Computed values

TASK on r2SCAN geometries predicts that InGaZnO4 (space group R3m) with 1.56% F substitution on the O sublattice (7.7×10²⁰ cm⁻³) (crystal with Ga and Zn in separate layers, periodic array of neutral dopants, site beside 1 Ga and 3 Zn, at the undoped r2SCAN lattice, site symmetry 3m, no spin-orbit coupling) (remark: not checked against measurements; another form is close in energy, and other methods may prefer it) has a penetration of the Fermi level into the conduction band of the impurity-free host with as many electrons in a uniform positive background of 0.925 eV.